Simulation summary

SG4 run on Cu3Sn2Bi (space group P63/mmc), Ge substituting for Sn, 1 in 12 finished: density of states within about 0.4 eV of the Fermi level = 0.399 states/eV per atom
PBEsol run on MgS₂Zn (space group P4̄m2), Sb_{Zn}, 1 in 8 finished: net spin moment of the cell = 1 μB, largest spin moment on one atom = 0.267 μB
PET-MAD-S 1.6 (machine-learned potential) run on CdS₂Te₂Zn₃ (space group P3m1) finished: bulk modulus = 55 GPa
PBEsol run on CdMgSSe (space group Cm), Be_{Mg} (next to 1 S and 3 Se), 1 in 8 finished: substitution energy = 1.04 eV
r2SCAN run on AlB₄Mn₃ (space group Pmmm), Ga_{B} (8-fold site), 1 in 16 (remark: doubtful: the cells may be in different spin or electronic states, so their differences needn't come from the stated change) finished: density of states within about 0.4 eV of the Fermi level = 0.416 states/eV per atom, spin polarisation near the Fermi level = -36.73 %, net spin moment of the cell = 26.87 μB, largest spin moment on one atom = 2.467 μB
HSE06 run on Ta2Mn2NbNi (space group C2/m) finished: calculated band gap = 0.00 eV
MS-B86bl run on As₂PSbY₄ (space group Cmmm) (remark: doubtful: it includes the strain energy of another functional's geometry) finished: formation energy = -1.53 eV/atom
MS1 run on Au₈Nb (space group I4/mmm) finished: density of states within about 0.4 eV of the Fermi level = 0.626 states/eV per atom
PBEsol run on Sc3GeTe2 (space group Fddd), (010) surface, 8.5 Å film finished: calculated band gap = 0.00 eV
r2SCAN run on AlInO₂ (space group R3̄m), v_{Al}×, 28-atom cell finished: calculated gap between filled and empty levels = 0.000 eV
MEAM (force field) run on CoFe₅Ni₄ (space group P4/m) (remark: doubtful: it relaxed to a cell whose proportions differ from the given one's by over 8%) finished: volume = 11.5 Å³/atom
r2SCAN run on As₄Ga₅InSb₂ (space group Pmm2), Ge_{Ga} (site 3 of 5), 1 in 10 finished: substitution energy = 1.37 eV
r2SCAN+D3(BJ)-ATM run on RbLi2F3 (space group I4/mmm), (100) surface, 7.7 Å film finished: calculated band gap = 6.71 eV
PBEsol run on Co3Al3Si (space group R-3m), As substituting for Si, 1 in 4 finished: substitution energy = 0.93 eV
optPBE-vdW run on BiLa₂Pd₄Sb₃ (space group P4̄m2), Sbᵢ×, 30-atom cell finished: density of states within about 0.4 eV of the Fermi level = 0.449 states/eV per atom
PBEsol run on NiAgAl2 (space group P4/mmm), Fe substituting for Ni, 1 in 8 finished: density of states within about 0.4 eV of the Fermi level = 0.319 states/eV per atom, spin polarisation near the Fermi level = -0.51 %, largest spin moment on one atom = 0.312 μB
DD-r2SCANH run on AgBaTe₃Y (space group Cmcm) finished: calculated widest gap near the Fermi level = 1.776 eV, calculated gap between filled and empty levels = 1.776 eV
HISS run on Co₃Ni₂Si₅ (space group P4/mmm), (110) facet, 5.9 Å film finished: work function = 5.17 eV
LDA run on AlNiRhY₂ (space group Imm2), (100) facet, 8.2 Å film finished: calculated band gap = 0.00 eV
PBEsol+DMFT run on Co₅Nb (space group Cmmm) finished: largest lasting moment of a d shell in the paramagnet = 0.582 μB, largest instantaneous moment of a d shell = 1.738 μB, mass enhancement of the quasiparticles = 1.858
PET-MAD-S 1.6 (machine-learned potential) run on BiCd₂Sb₃Sn₂ (space group C2) finished: volume = 35.6 Å³/atom
r2SCAN run on Cd₄HgS₄Te (space group Cm) finished: formation energy = -0.66 eV/atom
r2SCAN run on Co₃Ni₂ (space group R3̄m), (101̄1) facet, 8.5 Å film finished: mean distance to the nearest neighbour = 2.400 Å, distance between the film's outermost nuclei = 7.850 Å, shortest distance between two atoms = 2.371 Å
r2SCAN run on BaPdAuGe2 (space group Cmme), Sr substituting for Ba, 1 in 6 finished: lattice constant a = 6.430 Å, lattice constant b = 6.462 Å, lattice constant c = 10.40 Å, mean distance from the doped site to its 18 nearest neighbours = 3.488 Å, change in volume per atom = -0.962 %
r2SCAN+D3(BJ) run on MgPt₂Sc₃ (space group Pmc2₁), Pt_{Mg}×, 24-atom cell finished: density of states within about 0.4 eV of the Fermi level = 0.726 states/eV per atom
vdW-DF2 run on Sn6SiO8 (space group I-4m2), Sc substituting for Sn, 1 in 12 finished: calculated widest gap near the Fermi level = 1.294 eV, calculated gap between filled and empty levels = 0.000 eV
LDA run on BaZn3P3 (space group Pm-3n), In substituting for Zn, 1 in 12 finished: density of states within about 0.4 eV of the Fermi level = 0.147 states/eV per atom
r2SCAN run on In₇Rh₅ (space group I4mm), v_{Rh}× (10-fold site), 36-atom cell, Rh-rich finished: formation energy = 1.03 eV
PBEsol run on GaGe₅Mn₆Zr (space group P6̄m2), Si_{Ge} (site 4 of 4), 1 in 15 finished: density of states within about 0.4 eV of the Fermi level = 0.633 states/eV per atom, spin polarisation near the Fermi level = 25.32 %, net spin moment of the cell = 33.8 μB, largest spin moment on one atom = 2.025 μB
r2SCAN+rVV10 run on I₄Na₂Pb (space group Cmmm), Sb_{Pb}, 1 in 4 finished: net spin moment of the cell = 1 μB, largest spin moment on one atom = 0.528 μB
PBEsol run on RhTi (space group Cmcm), (010) facet, 9.3 Å film finished: work function = 4.25 eV
HSE06 run on RaTe (space group Fm-3m) finished: volume = 47.4 Å³/atom